When an isolated neutral Si–In atom pair (lowest electronic state found, relative to the separate atoms) is calculated with scalar-relativistic LDA (remark: not checked against measurements), the interaction energy (2 Å apart) is -0.881 eV and the interaction energy (2.2 Å apart) is -2.208 eV.